Simulation summary

[r2SCAN+rVV10] MgCp2 adsorbed on bare monoclinic HfO2(-111), coverage 0.76 per nm², intact (remark: partly dissociated, with a bond stretched by over 18%): minimum C-Hf distance between adsorbate C and surface Hf = 2.54 Å, minimum Mg-O distance between adsorbate Mg and surface O = 1.99 Å, largest-magnitude change in Mg-C bond length on adsorption (signed) = 1.658 Å, largest adsorption-induced change in C-C bond length = -0.033 Å, largest-magnitude change in C-H bond length on adsorption (signed) = 0.013 Å